With HSE06, we obtain for substitutional hafnium on the titanium site (Hf_Ti) in tetragonal TiBaO3 (25% Hf-doped) a lattice constant a of 4.015 angstrom, a c-axis length of 4.077 angstrom, a mean distance between the dopant and its 6 nearest neighbours of 2.074 angstrom and an atomic volume change ΔΩ/Ω_0 of 2.264 %. With HSE06+D3, we obtain for CdVI4 (C2/m, monoclinic) a lattice constant a of 15.71 angstrom, a unit-cell edge length b of 4.182 angstrom, a c-axis length of 7.285 angstrom, a density ρ of 5.248 g/cc, an average nearest-neighbour interatomic distance of 2.887 angstrom and an angle β between the conventional lattice vectors a and c of 117.5 °. With r2SCAN, we obtain for Pt12HfIn7 (P-6m2) (close pair) a lattice constant a of 5.616 angstrom, a c-axis length of 27.69 angstrom and a closest separation of the Hf atom pair of 3.242 angstrom. With r2SCAN, we obtain for substitutional platinum on the lead site (Pt_Pb) in beta-PbO2 (P42/mnm, tetragonal) (1 of 8 replaced) (remark: doubtful: the cell may not be fully relaxed) a lattice constant a of 4.927 angstrom, a c-axis length of 3.383 angstrom, a mean distance between the dopant and its 6 nearest neighbours of 2.021 angstrom and an atomic volume change ΔΩ/Ω_0 of -2.932 %.